DFT results

Q: What does r2SCAN+rVV10 give for WF$_{6}$ on O-precovered Ir(111) (quarter monolayer, fcc hollows, 2×2 periodicity) (not dissociated, surface concentration 0.98E14 cm-2) (remark: partly dissociated, with a bond stretched by over 18%; a bond of the surface opens)?
A: The shortest bond length between an F atom of the adsorbate and an Ir atom of the surface is 2.04 Å, the shortest bond length between an W atom of the adsorbate and an O atom of the surface is 1.79 Å and the largest Δr(W–F) upon adsorption is 0.361 Å.